First-principles data

With RPBE//rev-vdW-DF2, we obtain for SiF3 adsorbed on Si-terminated tetragonal WSi2(112) precovered with 14.5 Si per nm² (1.24 nm² cell) (remark: the same calculation in rev-vdW-DF2 missed its lab check on clean surfaces; an adsorbed state may be short-lived; the search may have missed a lower arrangement of the layer) an E_form (ref. HF(g), SiH4(g), H2(g)) of -3.85 eV and a coverage-induced change in adsorption energy from the clean surface (positive if weaker) of 0.13 eV.